* monoclinic VNi5 (space group C2/m): GAM DOS within ~0.2 eV of EF 1.086 states/eV per atom
* YLiGa (space group C2/m): PBEsol+SOC DOS within ~0.2 eV of EF 0.563 states/eV per atom
* AlB2-type YSi2, +2% [0001] uniaxial strain, lateral dimensions fixed: TPSS DOS within ~0.2 eV of EF 0.570 states/eV per atom, avg. Fermi velocity vF 7.162 10⁵ m/s
* Pb2Ge3C (space group P3m1): HSE06 DOS within ~0.2 eV of EF 0.129 states/eV per atom
* hexagonal Sr2Zn3Al (space group P-6m2), (11-20) plane strained biaxially by +2%: r2SCAN DOS within ~0.2 eV of EF 0.606 states/eV per atom
* UNi2In (space group Fm-3m), +1.2% biaxial strain in the (001) plane: HISS DOS within ~0.2 eV of EF 0.723 states/eV per atom, avg. Fermi velocity vF 3.799 10⁵ m/s, strain energy 3.126 meV per atom, avg. in-plane stress (+ = tension) 2.477 GPa
* tetragonal YFe2Sn2 (space group I4/mmm): SCAN DOS within ~0.2 eV of EF 0.413 states/eV per atom, electron spin polarization in an energy window around EF -46.10 %, maximum local spin moment 2.903 Bohr magnetons
* CuN2 (space group R-3m): rev-vdW-DF2 DOS within ~0.2 eV of EF 0.331 states/eV per atom, avg. Fermi velocity vF 6.507 10⁵ m/s
* BaCu3O4 (space group Cmmm), +2.25% uniaxial strain along [001]: PBEsol+SOC DOS within ~0.2 eV of EF 0.338 states/eV per atom, magnitude of the largest atomic orbital magnetic moment 0.039 Bohr magnetons
* tetragonal TaGe2 (space group P4/nmm): HSE06 DOS within ~0.2 eV of EF 0.303 states/eV per atom, G_Hill 113.4 GPa, E_VRH 275.7 GPa, energy difference ΔE with respect to the P6222 phase 95.69 meV per atom, Poisson's ratio (Hill) 0.216, longitudinal sound velocity vl (polycrystalline) 5.399 km/s
* orthorhombic Hf3TiN2 (space group Amm2), under biaxial strain of +1% in the (001) plane, other dimensions fixed: r2SCAN DOS within ~0.2 eV of EF 0.428 states/eV per atom, strain energy 4.515 meV per atom, avg. in-plane stress (+ = tension) 5.046 GPa
* tetragonal VFeCoGe (space group P4mm): WC DOS within ~0.2 eV of EF 0.890 states/eV per atom, avg. Fermi velocity vF 1.510 10⁵ m/s, electron spin polarization in an energy window around EF 30.29 %, maximum local spin moment 0.942 Bohr magnetons
* monoclinic Pd5NiGe4 (space group Pm): r2SCAN DOS within ~0.2 eV of EF 0.192 states/eV per atom
* rhombohedral Ti2CoNiSi2 (space group R3m), (0001) plane strained biaxially by +2%: HSE06 (remark: doubtful: the average over energy may be far from the value at the Fermi level itself, and can even change the other way) DOS within ~0.2 eV of EF 0.531 states/eV per atom
* rhombohedral Ti3Ag3Pt2 (space group R-3m): LDA DOS within ~0.2 eV of EF 1.150 states/eV per atom
* cubic CrCl3 (space group Pm-3m): LDA+SOC DOS within ~0.2 eV of EF 1.495 states/eV per atom, maximum local spin moment 3.814 Bohr magnetons, magnitude of the largest atomic orbital magnetic moment 0.067 Bohr magnetons; vs measured: CrCl3 (vacancy-ordered CdCl2 type): ordered moment 3 μB (for Cr)
* A15 Cr3Ir, (001) plane strained biaxially by +3%: AM05 DOS within ~0.2 eV of EF 1.533 states/eV per atom, strain energy 35.14 meV per atom, avg. in-plane stress (+ = tension) 14.60 GPa
* tetragonal CaLaCd (space group I4mm): HSE06 DOS within ~0.2 eV of EF 0.734 states/eV per atom, avg. Fermi velocity vF 4.054 10⁵ m/s
* V2MoZrN4 (space group P-6m2): r2SCAN DOS within ~0.2 eV of EF 0.599 states/eV per atom, G_Hill 172.3 GPa, E_VRH 435.6 GPa, C11 495.4 GPa, C12 186.3 GPa, C13 202.8 GPa
* orthorhombic MgCu3 (space group Pmmn): PBEsol DOS within ~0.2 eV of EF 0.285 states/eV per atom
* orthorhombic CoNiC2 (space group Amm2), fixed CoNiB2 cell: PBEsol DOS within ~0.2 eV of EF 0.663 states/eV per atom, avg. Fermi velocity vF 2.564 10⁵ m/s
* HgZnSeTe (space group Pmn21), +1% uniaxial strain along [100]: PBEsol DOS within ~0.2 eV of EF 0.020 states/eV per atom, strain energy 0.388 meV per atom, σ_uniaxial (tensile > 0) 0.482 GPa
* tetragonal MoSi2 (space group P4/mmm): HSEsol DOS within ~0.2 eV of EF 0.247 states/eV per atom, avg. Fermi velocity vF 4.580 10⁵ m/s
* monoclinic Mo3Nb7 (space group C2/m): HSE06 DOS within ~0.2 eV of EF 0.756 states/eV per atom